1. tetragonal TaMnIrRh (I-4m2, no. 119), neutral iridium-on-tantalum antisite defect, supercell of 32 atoms: PBEsol density of states within about 0.4 eV of the Fermi energy 0.818 states/eV per atom, spin polarization around the Fermi energy 11.57 %, net spin magnetic moment per cell 0.301 μB, largest local spin magnetic moment μ<sub>spin</sub> 2.866 μB
2. monoclinic ordered In<sub>0.8</sub>Al<sub>0.2</sub>As<sub>0.6</sub>Sb<sub>0.4</sub>(010) surface (Cm, no. 8), slab thickness = 4.4 Å: PBEsol ionisation energy 5.1 eV
3. tetragonal Co<sub>2</sub>NiCuAl<sub>4</sub> (P4/mmm, no. 123), neutral vacant aluminum site, supercell of 32 atoms: PBEsol density of states within about 0.4 eV of the Fermi energy 0.550 states/eV per atom, spin polarization around the Fermi energy -1.66 %, net spin magnetic moment per cell 2.453 μB, largest local spin magnetic moment μ<sub>spin</sub> 0.314 μB
4. tetragonal Y<sub>2</sub>Pd<sub>2</sub>In(100) surface (P4/mbm, no. 127), slab thickness = 3.8 Å: HISS (remark: doubtful: it includes the strain energy of another functional's geometry) specific surface energy 1.4 J/m²
5. orthorhombic Hf<sub>3</sub>CP (Cmcm, no. 63): r2SCAN V/N 16 Å³ per atom
6. orthorhombic Y<sub>5</sub>Co<sub>2</sub>Si (Fmmm, no. 69), calcium incorporated on the yttrium sublattice (5-fold site), substituted fraction x = 1/20: HSE06 (remark: doubtful: it relaxed to a cell whose proportions differ from the given one's by over 8%) density of states within about 0.4 eV of the Fermi energy 0.643 states/eV per atom
7. In3SnBi (P21/m): SevenNet-l3i5 (machine-learned potential) softest optical mode frequency at q = 0 (negative if unstable) 10.89 cm-1
8. Pt10GeSi4 (C2/m), (110) surface, 10.7 Å film: MS1 work function Φ 5.1 eV
9. rhombohedral Hf<sub>2</sub>PtNiSi<sub>2</sub> (R3m, no. 160), gold incorporated on the platinum sublattice, substituted fraction x = 1/4: PET-OMat-S (machine-learned potential) substitution energy 1.8 eV
10. orthorhombic ordered Ni<sub>5</sub>AlSe<sub>0.5</sub>S<sub>1.5</sub> (Amm2, no. 38): mBEEF theoretical band gap 0.0 eV
11. orthorhombic ZrTiVN<sub>4</sub> (Cmc2<sub>1</sub>, no. 36): r2SCAN V/N 10 Å³ per atom
12. tetragonal BaCo<sub>6</sub>As<sub>4</sub>(101) surface (I4/mmm, no. 139), slab thickness = 3.7 Å: r2SCAN density of states within about 0.2 eV of the Fermi energy 0.554 states/eV per atom, spin polarization around the Fermi energy -4.38 %, largest local spin magnetic moment μ<sub>spin</sub> 1.992 μB
13. tetragonal TiTaSb(001) surface (I4/mmm, no. 139), slab thickness = 21.4 Å: HSE06 theoretical band gap 0.0 eV
14. monoclinic CoCuAl(100) surface (P2<sub>1</sub>/m, no. 11), slab thickness = 15.4 Å: r2SCAN specific surface energy 1.9 J/m²
15. monoclinic Y<sub>3</sub>Pd<sub>4</sub>Ga<sub>4</sub> (C2/m, no. 12): SG4 density of states within about 0.4 eV of the Fermi energy 0.554 states/eV per atom
16. monoclinic AgCd<sub>2</sub>GaSe<sub>4</sub>(010) surface (Cm, no. 8), slab thickness = 10.4 Å: HSE06 ⟨d<sub>NN</sub>⟩ 2.490 Å, slab thickness between the outermost nuclei 9.275 Å, minimum interatomic distance 2.318 Å